Calculated properties

magnesium copper fluoride MgCuF4 (#14) by MS2 => largest spin moment on one atom 0.802 μB